DFT results

DFT (PBEsol) gives K3TaSe6 (P1) a mean atomic volume of 31.2 A^3/atom. r2SCAN meta-GGA gives mercury pyroantimonate (Hg2Sb2O7) (Fd-3m) a mean atomic volume of 12.8 A^3/atom. DFT (PBE) gives K2CoCl6 (Fm-3m) a mean atomic volume of 26.0 A^3/atom. r2SCAN+rVV10 gives manganese(II) bromide (MnBr2) (Cm) a mean atomic volume of 27.1 A^3/atom.